Simulation summary

CdCN2 (space group R-3m, rhombohedral), point defect Ge_N, with 3.85% germanium; r2SCAN+rVV10; total spin moment per cell: 1 μB; maximum atom-resolved spin moment: 0.085 μB
L12 Fe3Pt; r2SCAN meta-GGA; magnetic moment: 2.34 μB per atom [expt.: saturation moment per atom 2.2 μB (Cu3Au (L1_2) type, ordered, extrapolated to 0 K, magnetization)]
Sc4Ir7Ge6 (space group Im-3m); DFT-LDA; DOS near E_F (about ±0.4 eV): 0.408 states/eV per atom
CuMnGaS3 (space group P1, triclinic), neutral point defect Cu_S (next to 2 Cu, 1 Ga and 1 Mn), 36-atom supercell; r2SCAN meta-GGA; total spin moment per cell: 1 μB; maximum atom-resolved spin moment: 4.261 μB
ordered Ta0.5Nb0.5P (space group Pc, monoclinic), neutral point defect Ta_P (site 2 of 2), 32-atom supercell; r2SCAN meta-GGA; average outward breathing displacement of the defect's nearest neighbours: 0.115 Å; greatest distance moved by any host atom: 0.294 Å
LaCoPdSb2 (space group P4/nmm, tetragonal), (110) surface plane, 4.5 Å slab; DFT (PBEsol); γ_surf: 0.95 J m⁻²
PtTeSe4 (space group P-1, triclinic), 2D sheet, 1 monolayer; rVV10 (remark: doubtful); effective mass of electrons: 0.51 m_0
YPd2Sn2 (space group P4/nmm); r2SCAN meta-GGA; enthalpy of formation: -0.75 eV per atom
Hf8C3N3 (space group P-1, triclinic), neutral point defect v_Hf (site 2 of 5), relative to the pure elements, supercell of 28 atoms; r2SCAN+SOC (remark: doubtful: it includes the strain energy of another functional's geometry); E_form: 3.21 eV
rock-salt ScN, point defect Y_Sc, 1 out of 27; PET-OMat-S (machine-learned potential); substitution energy: 0.87 eV
ScTiPd2 (space group P4/mmm, tetragonal), (110) surface plane, 4.5 Å slab; HSE06 hybrid DFT (remark: doubtful: it includes the strain energy of another functional's geometry); γ_surf: 1.36 J m⁻²
ordered PbS0.75Se0.25 (space group Fmm2, orthorhombic), neutral point defect Se_Pb (next to 4 S and 2 Se), relative to the pure elements, supercell of 32 atoms; SevenNet-l3i5 (machine-learned potential); E_form: 2.12 eV
Ca2PtAs2 (space group C2/m, monoclinic); r2SCAN meta-GGA; cell volume per atom: 22.5 A^3/atom
RbMgAgTe2 (space group I-4m2, tetragonal), (100) surface plane, 9.0 Å slab; DFT (PBEsol) (remark: doubtful: the cells may differ in a second way, such as a distortion that only some of them made, so their differences needn't come from the stated change); γ_surf: 0.37 J m⁻²
MgTiO3 (space group P-1, triclinic), (100) surface plane, 15.1 Å slab; HISS; electron affinity: 1.16 eV
Ba4Li3AgHf2S10 (space group P1, triclinic); PBE0; calculated electronic band gap: 2.40 eV